Simulation summary

We ran r2SCAN+rVV10 on tetragonal Cu₂GeTe₄ (No. 121) (remark: metallic, and in good metals electrons carry most of the heat) and found that its Pugh's ratio B/G is 3.74, its longitudinal sound velocity is 2.93 km/s, its transverse wave speed cT is 1.30 km/s, its average sound speed v_avg is 1.47 km/s, its T_Debye is 145 K and its κ_min is 0.34 W/mK.

We ran r2SCAN+rVV10 on rhombohedral Rb₄Sm₃BiS₈ (No. 166) and found that its electron effective mass is 0.67 m_e.

We ran r2SCAN+rVV10 on orthorhombic Ba₃UTe₇ (No. 44) and found that its ΔHf is -1.42 eV per atom.

We ran DFT (r2SCAN) on ScIrAu2 (P4/mmm) and found that its shear elastic modulus is 68.0 GPa, its modulus of elasticity in tension is 181 GPa, its Poisson's ratio ν is 0.33, its density is 15.8 g/cm3, its B is 181 GPa and its Ranganathan–Ostoja-Starzewski anisotropy index is 0.61.

We ran r2SCAN+rVV10 on tetragonal BaAg₂Bi₂ (No. 139) and found that its Vzz(Ba) is 0.58 ×10²¹ V/m², its EFG asymmetry parameter η at the Ba site is 0.00, its Ba NQCC (absolute value) is 3.31 MHz, its highest Ba NQR frequency is 1.66 MHz, its Vzz(Ag) is -1.14 ×10²¹ V/m² and its EFG asymmetry parameter η at the Ag site is 0.00.

When Cd2SnGeAs4 (I-4) is calculated with HSE06 + spin-orbit coupling, the electron effective mass is 0.04 m_e.

We ran r2SCAN+rVV10 shifted to the HSE06 gap on monoclinic BaCaSiS₄ (No. 11) and found that its index of refraction along b at a wavelength of 589 nm is 2.23, its refractive index (589 nm, nearly ⊥ bc plane) is 2.24 and its refractive index at 589 nm at 6° to the c axis is 2.27.

We ran DFT (r2SCAN) on monoclinic La₂CuZn₂ (No. 12) and found that its density of electronic states at εF is 0.72 per eV per atom.

When tetragonal TaZn₂Ga (No. 123) is calculated with DFT (r2SCAN), the volume-specific absorption cross-section σ_abs/V of a small sphere in H₂O (400–700 nm) is 11 μm²/μm³ and the volume-specific absorption cross-section σ_abs/V of a small sphere in H₂O (700–1350 nm) is 8.2 μm²/μm³.

We ran r2SCAN + spin-orbit coupling on Sb2O2Se (I4/mmm) and found that its valence-band spin splitting Δv is 0.00 meV, its coefficient α of the SOC-induced valence-band spin splitting is 0.00 eV Å, its conduction-band spin splitting Δc is 0.00 meV and its CB spin-splitting coefficient α is 0.00 eV Å.

When rhombohedral Ti₂Pt₃Cu₃ (No. 155) is calculated with DFT (r2SCAN), the Ti 3d orbital occupancy per atom is 2.9, the band center ε_3d − EF of occupied Ti states is -2.49 eV, the Pt 5d orbital occupancy per atom is 9.0, the band center ε_5d − EF of occupied Pt states is -3.91 eV, the Cu 3d orbital occupancy per atom is 9.7 and the band center ε_3d − EF of occupied Cu states is -2.96 eV.

We ran r2SCAN+U+rVV10 on Ni(OH)Cl (R3m) and found that its valence-band hole effective mass within the ab plane is 1.5 m_e.